compound, system, method, remark, result
the reaction CH3OH* → CH2OH* + H* on Ru(10-15) precovered with 1.8 acac per nm², "1.69 nm² cell, acac: acetylacetonate", r2SCAN+rVV10//rev-vdW-DF2, the same calculation in rev-vdW-DF2 missed its lab check on clean surfaces' barriers, forward activation barrier from the adsorbed reactant 0.89 eV; reverse activation barrier from the separately adsorbed products 1.03 eV
reaction Ir(C2H4)2(acac)* → Ir(C2H4)2* + acac* on Ir(111) precovered with 5.6 CO per nm², "1.61 nm² cell, acac: acetylacetonate", r2SCAN+rVV10//rev-vdW-DF2, the same calculation in rev-vdW-DF2 missed its lab check on clean surfaces' barriers; DFT didn't follow the whole path, forward activation barrier from the adsorbed reactant 0.67 eV; transition-state energy relative to the gas-phase reactant -1.58 eV
the reaction CH3CH2OH* → CH3CHOH* + H* on Rh(111) precovered with 1.3 hfac per nm², "1.57 nm² cell, hfac: hexafluoroacetylacetonate", RPBE//rev-vdW-DF2, -, forward activation barrier from the adsorbed reactant 0.82 eV; reverse activation barrier from the separately adsorbed products 0.62 eV